DFT results

unsupported 4-cation-layer ZrO2 (001) slab cleaved from the tetragonal P42/nmc phase, indexed on a 3.6 × 3.6 × 5.2 Å cell, with 2 H2O taken up on each face per 26 Å² cell / r2SCAN+rVV10 (remark: the same calculation in HSE06 missed its lab check; it may have no barrier to the lower form; sensitive to the arrangement of H; only metastable; the k-mesh can miss a band edge) / ionization energy (IE) from the bulk VBM to the mean vacuum level of the two faces 5.37 eV
isolated slab with 6 metal-atom layers built from bulk P21/c Hf0.5Zr0.5O2 in the (-111) orientation, Hf and Zr in alternate planes, bare, doped with 1 Ta for Hf and 1 N for O per 44 Å² cell, dopants in the second cation layer / one-shot HSE06 on r2SCAN+rVV10 orbitals and geometries (remark: not checked against measurements; the k-mesh can miss a band edge) / IE (dopant-side face) 7.60 eV / ionization potential on the side away from the dopants 7.51 eV / EA (surface nearest the dopants) 2.56 eV / electron affinity of the far surface 2.47 eV / calculated band-gap energy (counting any surface states) 5.0 eV
a free-standing (110) film of 12 cation layers cut from tetragonal (P42/nmc) Hf0.5Zr0.5O2, indexed on a 3.6 × 3.6 × 5.2 Å cell, Hf and Zr in alternate planes, bare / r2SCAN+rVV10 (remark: not checked against measurements; it may have no barrier to the lower form; only metastable; the k-mesh can miss a band edge) / IP (average of both sides) 7.41 eV / Eea averaged over the two sides 3.37 eV